crystal, symmetry, method, formation energy [eV atom⁻¹]
AlSiTe, No. 166, r²SCAN+rVV10, -0.29
Pb2Sn4S4TeSe, No. 8, r2SCAN, -0.45
Be2AlGaSi2N6, No. 1, RPA@r²SCAN, -1.24
intermetallic HfZr7Au8In4, No. 38, r2SCAN, -0.61